At the r²SCAN level, InPd₂Yb₂ (space group P4/mbm) (remark: doubtful: the average over energy may be far from the value at the Fermi level itself, and can even change the other way) shows a density of electronic states g(E) within roughly 0.4 eV on either side of the Fermi level of 4.769 states/eV per atom. According to HSE, Pt7Ag5 (space group C2/m) has a density of electronic states g(E) within roughly 0.4 eV on either side of the Fermi level of 0.449 states/eV per atom. According to r2SCAN+D3(BJ)+SOC, NbRh₅Si (space group P4/mmm) has a density of electronic states g(E) within roughly 0.4 eV on either side of the Fermi level of 0.666 states/eV per atom. At the HSE level, Ca substituting for Sr in BaSrAl4 (space group F-43m) (1 in 4) shows a density of electronic states g(E) within roughly 0.4 eV on either side of the Fermi level of 0.437 states/eV per atom. At the HSE level, V(Zn)[0] (site 1 of 2) in GaGeRu₄Zn₂ (space group P4/mmm) (calculated in a cell of 32 atoms) shows a density of electronic states g(E) within roughly 0.4 eV on either side of the Fermi level of 0.873 states/eV per atom. At the r²SCAN level, Si substituting for Ge in ZrCuGeAs (space group P4/nmm) (12.5% Si) shows a density of electronic states g(E) within roughly 0.4 eV on either side of the Fermi level of 0.160 states/eV per atom. According to GGA-PBEsol, a neutral Al vacancy (next to 6 Al and 6 Nb) in Nb3WAl2C2 (space group P3m1) (32-atom cell) has a density of electronic states g(E) within roughly 0.4 eV on either side of the Fermi level of 0.466 states/eV per atom. At the SG4 level, O(N) (site 2 of 4) in N₄Nb₇Ta (space group P3m1) (site fraction 1/16) shows a density of electronic states g(E) within roughly 0.4 eV on either side of the Fermi level of 0.459 states/eV per atom. At the r²SCAN level, Ga(Si) (next to 8 Nb and 2 Si) in Nb₄Si₃Ta (space group C2/c) (site fraction 1/12) shows a density of electronic states g(E) within roughly 0.4 eV on either side of the Fermi level of 0.522 states/eV per atom. At the BLYP level, Br substituting for Se in Sc5SeS4 (space group R-3m) (1 in 4) shows a density of electronic states g(E) within roughly 0.4 eV on either side of the Fermi level of 0.571 states/eV per atom. At the BEEF-vdW level, TiNbZnSn (space group Pmmm) shows a density of electronic states g(E) within roughly 0.4 eV on either side of the Fermi level of 0.549 states/eV per atom. According to r²SCAN, B₇CSc₄ (space group Cmmm) (near configuration) has a density of electronic states g(E) within roughly 0.4 eV on either side of the Fermi level of 0.258 states/eV per atom. At the TM level, In substituting for Sn in LaIr2SnSb (space group Cmme) (1 in 6) shows a density of electronic states g(E) within roughly 0.4 eV on either side of the Fermi level of 0.631 states/eV per atom. At the r²SCAN level, Si(As) in As₂FeZr₆ (space group P31m) (site fraction 1/6) shows a density of electronic states g(E) within roughly 0.4 eV on either side of the Fermi level of 0.894 states/eV per atom. According to GGA-PBEsol, Sn(Pt) in L12 Pt₃Ti (space group Pm3̄m) (site fraction 1/24) has a density of electronic states g(E) within roughly 0.4 eV on either side of the Fermi level of 0.931 states/eV per atom. According to GGA-PBEsol, V(W)[0] (site 1 of 2) in C₅Si₂TiW₂ (space group P3m1) (calculated in a cell of 40 atoms) has a density of electronic states g(E) within roughly 0.4 eV on either side of the Fermi level of 0.359 states/eV per atom. According to LDA, Zn substituting for In in HgInCl (space group I4/mmm) (1 in 10) has a density of electronic states g(E) within roughly 0.4 eV on either side of the Fermi level of 0.111 states/eV per atom. At the rVV10 level, Ge substituting for Sn in alpha-SnO (space group P4/nmm) (1 in 16) shows a density of electronic states g(E) within roughly 0.4 eV on either side of the Fermi level of 0.027 states/eV per atom. According to LDA, Ir(Pd) in merenskyite (PdTe₂) (site fraction 1/9) has a density of electronic states g(E) within roughly 0.4 eV on either side of the Fermi level of 0.449 states/eV per atom. At the r2SCAN+D3(BJ) level, CdLaMg₅Y (space group P4/mmm) shows a density of electronic states g(E) within roughly 0.4 eV on either side of the Fermi level of 0.409 states/eV per atom and a ΔE_mix vs. P4/mmm LaYCd₆ and P4/mmm LaYMg₆ of 9.155 meV per atom. According to r2SCAN+SOC, Pb(Si) in Cu₄Nb₅Si₄ (space group I4/m) (site fraction 1/12) has a density of electronic states g(E) within roughly 0.4 eV on either side of the Fermi level of 0.326 states/eV per atom. At the GGA-PBEsol level, Ga substituting for Al in Y3ZnAl2 (space group P4/mmm) (1 in 8) shows a density of electronic states g(E) within roughly 0.4 eV on either side of the Fermi level of 0.594 states/eV per atom. At the r2SCAN+SOC level, Cd(In) in C₂Hf₄InMg (space group P6̄m2) (site fraction 1/4) shows a density of electronic states g(E) within roughly 0.4 eV on either side of the Fermi level of 0.460 states/eV per atom. At the GGA-PBEsol level, CMgScZr₂ (space group P4/mmm) shows a density of electronic states g(E) within roughly 0.4 eV on either side of the Fermi level of 0.736 states/eV per atom.